Computed values

Crystal & Space group & Case & Method & Ionization energy [eV] \\
\hline
Al$_{5}$As$_{2}$P$_{3}$ & C2, No. 5 & (1 0 0) slab, 17.6 Å thick layer & HLE17 & 6.19 \\
CsNaPo & P4/nmm, No. 129 & (1 0 0) slab, 13.4 Å thick layer & HSEsol & 4.13 \\